Simulation summary

Compound  Symmetry  Case  Functional  Remark  Result
tetragonal CuThPO  P4/nmm  -1% biaxial strain in the (110) plane  MACE-MPA-0 (machine-learned potential)  -  volume 15.6 Å³ per atom
monoclinic CuMoO4 (copper(II) molybdate)  C2/c  -  rVV10  -  density of states within about 0.4 eV of the Fermi level 0.379 states/eV per atom; spin polarisation near the Fermi level -32.87 %; shear modulus (Hill average) 21.64 GPa; Young's modulus (Hill average) 58.41 GPa; largest spin moment on one atom 0.556 μB; Poisson's ratio (Hill average) 0.350
orthorhombic Pb3SnIn2Fe6  Imm2  at 6 GPa  HSE06  not the ground state  calculated band gap 0.00 eV
tetragonal Cu5MnAs  P4/mmm  at 20 GPa  PBEsol  -  calculated band gap 0.00 eV
tetragonal MgNa2Br2Cl2  I4/mmm  -  LDA  -  volume 24.2 Å³ per atom
orthorhombic GaY3O6  Cmc21  +1.6% uniaxial strain along [100]  r²SCAN  -  electron effective mass 0.48 electron masses
tetragonal FeLuNS  P4/mmm  -  r²SCAN  not the ground state  magnetic moment 0.98 μB per atom
orthorhombic WRb2ClI2Br3  Fmm2  +1% uniaxial strain along [100]  r²SCAN  -  lattice constant a 10.95 Å; lattice constant b 11.11 Å; lattice constant c 10.40 Å; density 4.639 g/cm³; mean distance to the nearest neighbour 2.817 Å; shortest distance from Rb to its first shell of neighbours 3.770 Å
BaPt2Si  Pmmn  -  MACE-MPA-0 (machine-learned potential)  -  bulk modulus 81 GPa
monoclinic TiZn2Ag4GeTe8  C2  -  r²SCAN  doubtful  hole mass (harmonic mean over directions) 0.557 m_e
NiCo3  P4/nmm  -  PBEsol  doubtful: the differences between the cells may be largely numerical noise or rounding  magnetocrystalline anisotropy (positive for an easy axis) -0.018 meV/atom; magnetocrystalline anisotropy per volume (positive for an easy axis) -0.271 MJ/m³
orthorhombic Ga2NbO4  Imma  -  PBEsol  -  volume 11.4 Å³ per atom
triclinic GaB4As3PSb  P1  +2% biaxial strain in the (100) plane  r²SCAN  doubtful  electron effective mass 0.32 electron masses
tetragonal Tl2Fe  I41/amd  -  HSE06  -  calculated band gap 0.00 eV
orthorhombic RhCo3Ir2  Pmm2  -  PBEsol+DMFT  -  calculated band gap 0.00 eV
tetragonal MgCaRb2Sb2  I4mm  -  N12  doubtful: it includes the strain energy of another functional's geometry  energy relative to the P-4m2 order 11.23 meV/atom
3R-tungsten disulphide  R3m  +0.5% uniaxial strain along [1-100]  GFN1-xTB (tight binding)  doubtful: it relaxed to a cell whose proportions differ from the given one's by over 8%  energy relative to the unstrained cell 0.261 meV/atom; uniaxial stress, positive in tension 0.976 GPa
CdSbSe2I  C2/m  -  PBEsol  -  volume 27.9 Å³ per atom
monoclinic C4H6N2S3  P21/c  -  mBEEF  doubtful: it includes the strain energy of another functional's geometry  formation energy -0.02 eV per atom
MgZnSn2Sb4  I-4  -  HISS  -  calculated band gap 1.06 eV
tetragonal Cs2SiCl5Br  I4mm  -  r²SCAN  -  elastic constant C13 8.70 GPa; elastic constant C33 17.36 GPa; elastic constant C44 7.79 GPa; Poisson's ratio (Hill average) 0.272; longitudinal speed of sound in a polycrystal 2.526 km/s; transverse speed of sound in a polycrystal 1.413 km/s
tetragonal GaAg2Au2  P4/mbm  -  optB88-vdW  -  density of states within about 0.2 eV of the Fermi level 0.303 states/eV per atom
tetragonal ZnLiRbTe2  I-4m2  on the lattice of KLiZnTe2  LDA  -  shear modulus (Hill average) 19.21 GPa; Young's modulus (Hill average) 48.95 GPa; elastic constant C11 73.93 GPa; elastic constant C12 15.39 GPa; elastic constant C13 23.15 GPa
trigonal Hg6S2SeTe3  P3m1  -  LDA  doubtful: it includes the strain energy of another functional's geometry  formation energy -0.16 eV per atom